Calculated properties

MgCoGe in Pnma was studied in r2SCAN, where its plasma frequency equals 1.62 eV, its rms Fermi velocity equals 2.06 ×10⁵ m/s, its resistivity times mean free path equals 41.7 ×10⁻¹⁶ Ω m², its lowest plasma frequency equals 1.45 eV, its highest plasma frequency equals 1.76 eV and its resistivity times mean free path along best axis equals 38.2 ×10⁻¹⁶ Ω m². Within r2SCAN, Y2Ni3Ru in R-3m is found to have a plasma frequency of 3.38 eV, a rms Fermi velocity of 3.13 ×10⁵ m/s, a resistivity times mean free path of 14.3 ×10⁻¹⁶ Ω m², a lowest plasma frequency of 3.26 eV, a highest plasma frequency of 3.61 eV and a resistivity times mean free path along best axis of 11.7 ×10⁻¹⁶ Ω m². Within r2SCAN, Zr2NbC3 in Pnma is found to have a states at the Fermi level of 0.25 per eV per atom. Ni2RhTe3 in P21/m was studied in r²SCAN+rVV10, where its states at Fermi level with spin-orbit coupling equals 0.68 per eV per atom. Within r2SCAN, Ca2MnGa3 in P6_3/mmc is found to have a states at the Fermi level per eV per atom of its element (Ca 3d) of 0.25, a states at the Fermi level per eV per atom of its element (Mn 3d) of 0.35, a states at the Fermi level per eV per atom of its element (Ga 4s) of 0.039 and a states at the Fermi level per eV per atom of its element (Ga 4p) of 0.24. Within r²SCAN+rVV10, CsDyCdTe3 in Cmcm is found to have a formation energy of -1.3 eV/atom. CrPaS4 in C2/c was studied in r2SCAN, where its mean Bader charge (Cr) equals 1.41 e, its mean Bader charge (Pa) equals 2.34 e and its mean Bader charge (S) equals -0.94 e. TiNi7 in P-6m2 was studied in r2SCAN, where its wavelength (dip in reflectance) equals 460 nm and its reflectance (dip in reflectance) equals 59 %. The Mössbauer hyperfine parameters of 119Sn in Sc2Mn2Sn2C in C2/m was studied in r2SCAN, where its isomer shift against CaSnO3 or SnO2 (Sn) equals 2.01 mm/s, its quadrupole splitting (Sn) equals 1.36 mm/s, its field gradient Vzz (Sn) equals -15.4 ×10²¹ V/m² and its field gradient's asymmetry (Sn) equals 0.64. Within r²SCAN+U, Cs2LaPuO6 in Fm-3m is found to have an energy above hull of 30 meV/atom and a density of 6.94 g/cm³. Within r²SCAN+U, Ba2CmMoO6 in P-1 is found to have a formation energy of -3.0 eV/atom. Ba4SrAl5Ge in P-6m2 was studied in r2SCAN, where its unscreened plasma energy of free electrons equals 2.17 eV, its least unscreened plasma energy over polarisations equals 1.75 eV, its lowest plasmon equals 10.22 eV, its sunlight absorbed by an opaque piece equals 48 %, its daylight through a 10 nm film equals 25 % and its width of hyperbolic range equals 0.00 eV.